First-principles data

ScAl3N4 [Amm2], C2 order by GGA-PBEsol => photon energy at which the absorption coefficient reaches 10 μm⁻¹ 3.957 eV, reflectance at 589 nm 18.30 %, n(589 nm) 2.495, optical constant k at λ = 589 nm 0.000, n(193 nm) 2.326, optical constant k at λ = 193 nm 1.458
RhCo2Ni8 [#12], -0.8% equibiaxial strain in (010) by PET-OMat-S (machine-learned potential) => strain-induced change in total energy 1.081 meV/atom, direction-averaged in-plane stress σip (positive for tension) -1.992 GPa